First-principles data

[transition-state theory on r2SCAN+rVV10] borophosphosilicate glass with a 3:2:14 molar ratio of boron to phosphorus to silicon (model composition Si28B6P4O75), reaction P-O + CH3OH → P-OCH3 + H-O of one molecule with one P-O bond, one 1.57 Å bond screened for low product energy, nearest neighbours 4 O for the attacked P and 1 P plus 1 Si for the leaving O, whose bond angle is 151° (remark: not checked against measurements; the glass is a bond-switching model; the highest of 2 saddles; the H passes by way of another atom; a higher saddle may lie on the way; no tunnelling or back reaction): log10 prefactor (s⁻¹, incl. ZPE term, 25 °C) = 13.6, log10 prefactor (s⁻¹, incl. ZPE term, 400 °C) = 12.7, log10 prefactor (s⁻¹, incl. ZPE term, 900 °C) = 12.5
[transition-state theory on r2SCAN+rVV10] SiOₓ glass (x = 1.75, simulated as Si40O70), reaction Si-Si + NH3 → Si-NH2 + H-Si of one molecule with one Si-Si bond, attack on Si bonded to 3 O and 1 Si at one representative 2.35 Å bond, displacing Si bonded to 3 O and 1 Si at 102°, 103° and 132° to the breaking bond (remark: not checked against measurements; the glass is a bond-switching model; other bonds change too; no tunnelling or back reaction): log10 prefactor (s⁻¹, incl. ZPE term, 25 °C) = 14.0, log10 rate coefficient (s⁻¹, molecule already at the bond, 400 °C) = -9.3, log10 per-bond rate (s⁻¹, equilibrated with 1 bar of gas, 400 °C) = -12.5, log10 prefactor (s⁻¹, incl. ZPE term, 400 °C) = 12.7, log10 rate coefficient (s⁻¹, molecule already at the bond, 900 °C) = -0.3, log10 per-bond rate (s⁻¹, equilibrated with 1 bar of gas, 900 °C) = -4.9